Computed values

According to HSE06 on r2SCAN geometries, a Ga atom (bonded to 4 O; 3.52 Å from the defect) at an O vacancy holding one H (charge +1; as H on metal; the missing O was bonded to 3 Ga; nearest metals Ga at 1.8 Å, Ga at 2.0 Å, Ga at 2.9 Å, Ga at 3.0 Å and Ga at 3.4 Å) in Ga2O3 in the amorphous state (remark: such values missed their lab check; a learned potential made the glass) has a quadrupole coupling C_Q of ⁷¹Ga of -13.1 MHz.

According to HSE06 on r2SCAN geometries, a Ga atom (bonded to 4 O; to 5 O without the defect; 3.88 Å from the defect) at interstitial H (charge -1; as H on metal; nearest metals Zn at 1.6 Å, In at 2.1 Å, Ga at 2.3 Å, Ga at 2.9 Å and Ga at 3.0 Å) in amorphous InGaZnO4 (cooled at 270 K/ps) (remark: such values missed their lab check; a learned potential made the glass; usually not the lowest form at this charge) has a quadrupole coupling C_Q of ⁷¹Ga of 19.7 MHz.

According to HSE06 on r2SCAN geometries, a Ga atom (bonded to 4 O; 3.17 Å from the defect) at an O vacancy holding two H (charge +2; as one H on metal and a hydroxyl; the missing O was bonded to 2 In, 1 Ga and 1 Zn; nearest metals Zn at 2.0 Å, Ga at 2.1 Å, In at 2.5 Å, In at 2.9 Å and Ga at 3.2 Å) in amorphous mixed oxide of indium, gallium and zinc in the atomic proportions 1:2:1 (remark: such values missed their lab check; a learned potential made the glass) has a quadrupole coupling C_Q of ⁷¹Ga of -22.2 MHz.

According to LAK on r2SCAN geometries, a Ga atom (bonded to 4 O at 1.86 to 1.91 Å) in amorphous In-Ga oxide (In:Ga = 1:5) (defect-free, quenched sample 1) (remark: such values missed their lab check; a learned potential made the glass) has a quadrupole coupling C_Q of ⁷¹Ga of 12.3 MHz.

At the r2SCAN level, a Ga atom (bonded to 4 O; 3.94 Å from the defect) at interstitial H (charge -1; as H on metal; nearest metals Zn at 1.6 Å, Zn at 1.7 Å, In at 2.6 Å, Ga at 2.9 Å and Zn at 3.2 Å) in amorphous mixed oxide of indium, gallium and zinc in the atomic proportions 2:1:1 (remark: such values missed their lab check; a learned potential made the glass; usually not the lowest form at this charge; includes a lasting rearrangement of the glass) shows a quadrupole coupling C_Q of ⁷¹Ga of 21.1 MHz and a field-gradient asymmetry η of 0.68.

At the LAK on r2SCAN geometries level, a Ga atom (bonded to 5 O; 2.04 Å from the defect) at an O vacancy (charge 0; the missing O was bonded to 1 In and 2 Ga; nearest metals Ga at 1.4 Å, Ga at 2.0 Å, In at 2.1 Å, Ga at 3.4 Å and Ga at 3.4 Å) in amorphous oxide of In and Ga in the atomic ratio 1:2 (remark: such values missed their lab check; a learned potential made the glass) shows a quadrupole coupling C_Q of ⁷¹Ga of 25.4 MHz.

According to LAK on r2SCAN geometries, a Ga atom (neighbours O at 1.84, 1.86, 1.99, 2.01 and 2.11 Å; nearest metal Ga at 2.83 Å; 3.4 Å from the defect) at interstitial H (charge +1; as a hydroxyl; nearest metals Ga at 2.4 Å, Ga at 2.6 Å, Ga at 2.6 Å, Ga at 2.8 Å and Ga at 3.4 Å) in amorphous Ga-Zn oxide (Ga:Zn = 5:1) (remark: such values missed their lab check; a learned potential made the glass; includes a lasting rearrangement of the glass) has a quadrupole coupling C_Q of ⁷¹Ga of -17.3 MHz and a field-gradient asymmetry η of 0.83.

According to r2SCAN with semicore states, a Ga atom (bonded to 4 O at 1.80 to 1.94 Å) in amorphous mixed oxide of indium, gallium and zinc in the atomic proportions 3:1:1 (no defects, quench #2) (remark: such values missed their lab check; a learned potential made the glass) has a quadrupole coupling C_Q of ⁷¹Ga of 26.9 MHz.